amorphous Si59C30H11 at 2.149 g/cm³ by r2SCAN+rVV10 (remark: a learned potential made the glass) → E 113.677 GPa, avg. bond length 2.071 Å, formation energy relative to the pure elements 0.226 eV atom⁻¹, mean normal stress (positive in compression) -4.960 GPa
a-Zr-Y-Ta-O (cation ratio Zr:Y:Ta = 59:31:10) by r2SCAN+rVV10 (remark: a learned potential made the glass; this method failed its lab check; its conductivities tend to be low) → Allen–Feldman (AF) thermal conductivity at T = 300 K 0.969 W/(m K), thermal diffusivity coefficient at 300 K 0.393 mm²/s
a-Si24.1Sr14.8Al3.4O36.9N20.8 by r2SCAN (remark: a learned potential made the glass) → static relative permittivity εr 9.413
amorphous germanium-tellurium-selenium (35 at.% Ge, 29 at.% Te and 36 at.% Se) by r2SCAN+rVV10 (remark: a learned potential made the glass; its conductivities tend to be high) → Cahill-Pohl lower limit to the thermal conductivity at 300 K 0.27 W/(m K), Cahill-Pohl minimum thermal conductivity at high temperature 0.27 W/(m K), longitudinal speed of sound 2.33 km/s, transverse sound speed cT 1.27 km/s